Simulation summary

DFT-r2SCAN run on Sn3Te4 (space group R-3m), on the lattice of Pt3Te4 finished: electronic DOS in a window of about ±0.2 eV centered on the Fermi energy = 0.277 states/eV per atom